Within r²SCAN, Cl trapped at a vacancy of Ir in IrAl (Pm3̄m) (Cl coordinated by 8 Al and 1 Ir) (remark: the real crystal is probably full of vacancies, unlike this ideal one) is found to have a net Bader charge of chlorine of -1.09 e and a volume of the Cl atom's Bader basin of 16.4 Å3.
A Cl atom (bonded to Al; accepting an H bond from O) of intact adsorbed AlMe2Cl on α-quartz SiO₂(0001) with a geminal silanol surface concentration of 9.7 × 10¹⁴ cm⁻² (surface coverage 0.70 nm⁻²) was studied in r²SCAN on r²SCAN+rVV10 geometries, where its Bader effective charge of chlorine in the ground state equals -0.81 e, its net Bader charge of the core-ionized chlorine atom, core-hole charge included equals 0.00 e and its change in adsorbate Bader electron population from the ground state to the core-hole state (overestimates electron transfer) equals 0.10.
Within r²SCAN on r²SCAN+rVV10 geometries, a Cl atom (bonded to Ta; Cl-Ta 2.30 Å) of intact adsorbed TaCl5 on bare Si(100) in the p(2×2) buckled-dimer reconstruction (surface coverage 0.85 nm⁻²) (remark: partly dissociated, with a bond stretched by over 18%; at best metastable, as a reacted form is lower) is found to have a Bader effective charge of chlorine in the ground state of -0.50 e.
Within r²SCAN on r²SCAN+rVV10 geometries, a Cl atom (bonded to W, and to Ru of the surface; one of 2 alike) of intact adsorbed WCl5 on Ru(0001) (clean surface) (surface coverage 0.99 nm⁻²) (remark: at best metastable, as a reacted form is lower) is found to have a Bader effective charge of chlorine in the ground state of -0.49 e, a net Bader charge of the core-ionized chlorine atom, core-hole charge included of -0.02 e and a change in adsorbate Bader electron population from the ground state to the core-hole state (overestimates electron transfer) of 0.71.
Within r²SCAN on r²SCAN+rVV10 geometries, a Cl atom (in Cl3Ti; bonded to Ti, and to 2 Mo of the surface) of the adsorbed product of the step TiCl4 → TiCl3* + Cl* on Mo(110), with half a layer of O in threefold hollows (2×1) (coverage 0.89 per nm²) (remark: the product may have lower forms) is found to have a Bader effective charge of chlorine in the ground state of -0.60 e, a net Bader charge of the core-ionized chlorine atom, core-hole charge included of -0.04 e and a change in adsorbate Bader electron population from the ground state to the core-hole state (overestimates electron transfer) of 0.61.
A Cl atom (bonded to Al; accepting an H bond from O) of intact adsorbed AlMe2Cl on a-HfO₂ (6.7 OH/nm²) (surface coverage 0.84 nm⁻²) was studied in r²SCAN on r²SCAN+rVV10 geometries (remark: one small patch, and a learned potential made the glass), where its Bader effective charge of chlorine in the ground state equals -0.83 e, its net Bader charge of the core-ionized chlorine atom, core-hole charge included equals -0.01 e and its change in adsorbate Bader electron population from the ground state to the core-hole state (overestimates electron transfer) equals 0.11.
A Cl atom (bonded to 3 Ta of the surface) of reacted HCl (split into Cl (on Ta) and H (on Ta)) on bare Ta(110) (coverage 0.81 per nm²) was studied in r²SCAN on r²SCAN+rVV10 geometries (remark: other products may be lower), where its Bader effective charge of chlorine in the ground state equals -0.72 e, its net Bader charge of the core-ionized chlorine atom, core-hole charge included equals -0.17 e and its change in adsorbate Bader electron population from the ground state to the core-hole state (overestimates electron transfer) equals 0.45.
Within r²SCAN on r²SCAN+rVV10 geometries, a Cl atom (bonded to Nb; Cl-Nb 2.32 Å; one of 2 alike) of gaseous niobium pentachloride (NbCl5) (molecule in vacuo) is found to have a Bader effective charge of chlorine in the ground state of -0.50 e and a net Bader charge of the core-ionized chlorine atom, core-hole charge included of 0.10 e.